First-principles data

Within PET-OMat-S+D3(BJ) (machine-learned potential), C3H9In in P4_2/n, tetragonal (at 4.5 GPa) (remark: without LO-TO splitting) is found to have a highest-frequency Γ mode without LO–TO splitting of 3159 cm⁻¹.
Within r2SCAN, BaCaZr2O6 in Amm2 (remark: doubtful) is found to have a directionally averaged hole effective mass (harmonic mean) of 1.790 m_0.